| formula | system | theory | remark | peak cross-section of the O K-edge absorption (1st of 4 peaks) [Mb] | peak cross-section of the O K-edge absorption (2nd of 4 peaks) [Mb] | peak cross-section of the O K-edge absorption (3rd of 4 peaks) [Mb] | peak cross-section of the O K-edge absorption (4th of 4 peaks) [Mb] |
|---|---|---|---|---|---|---|---|
| In-Zn-O in the amorphous phase (In:Zn at. ratio 1:5) | O atom (neighbours Zn at 2.02 Å (which has 4 O), Zn at 2.03 Å (4 O), In at 2.10 Å (5 O), In at 2.23 Å (5 O)), defect-free, quenched sample 4, 1 eV broadening, energy scale calibrated to ZnO's measured peak | r2SCAN with a full core hole | not checked against measurements; a learned potential made the glass | 0.99 | 0.76 | 0.50 | 0.40 |